DFT results

Compound	Space group	Case	Method	Remark	Result	experiment
Hf2CSn MAX phase	-	-	DFT (PBEsol)	-	density of states within about 0.4 eV of the Fermi energy 0.338 states/eV per atom	-
Cd6S5Se	P-3m1, no. 164	-	DFT (PBE)	doubtful	density of states within about 0.4 eV of the Fermi energy 0.079 states/eV per atom	-
GaB6As	C2, no. 5	-	PBEsol+D3(BJ)	-	density of states within about 0.4 eV of the Fermi energy 0.134 states/eV per atom	-
titanium vanadium germanide (Ti3V2Ge3)	P63/mcm, no. 193	-	LAK	-	density of states within about 0.4 eV of the Fermi energy 0.654 states/eV per atom	-
Ti2Ru2IrRhAl2	I4mm	-	DFT-LDA	-	density of states within about 0.4 eV of the Fermi energy 0.321 states/eV per atom	-
L10 CoPd	-	-	PW91	-	density of states within about 0.4 eV of the Fermi energy 1.213 states/eV per atom; near-EF spin polarization -76.55 %; maximum site-projected spin moment 1.960 Bohr magnetons	CoPd (phase not stated): ordered moment = 2 μB (for Co, neutron diffraction)
LaPt5 intermetallic	Cmmm, no. 65	-	r2SCAN meta-GGA	-	density of states within about 0.4 eV of the Fermi energy 0.619 states/eV per atom	-
molybdenum platinum silicide (MoPt2Si3)	Pmc21, no. 26	neutral missing Pt atom (5-fold site), 24 atoms/cell	DFT (PBE)	-	density of states within about 0.4 eV of the Fermi energy 0.207 states/eV per atom	-
TaNbMo2Al12 intermetallic	Pmmm, no. 47	neutral missing Al atom (site 1 of 6), 32 atoms/cell	r2SCAN meta-GGA	-	density of states within about 0.4 eV of the Fermi energy 0.178 states/eV per atom	-
Ni8Al4Bi3Sb	Cm	-	optB88-vdW	-	density of states within about 0.4 eV of the Fermi energy 0.558 states/eV per atom; mixing enthalpy with respect to Pmn21 Ni2AlBi and Pmn21 Ni2AlSb 11.62 meV per atom	-
Hf2Se3Te	P-3m1, no. 164	Se-site N (site 1 of 3), 16.7% N substitution	optB88-vdW	-	density of states within about 0.4 eV of the Fermi energy 0.383 states/eV per atom	-
Zr4Ge3Sn	P3m1, no. 156	Ge-site Sb (next to 3 Sn and 3 Zr), 8.33% Sb-doped, at a (0001) biaxial strain of +2.4% (ordered structure's axes)	r2SCAN meta-GGA	-	density of states within about 0.4 eV of the Fermi energy 0.642 states/eV per atom	-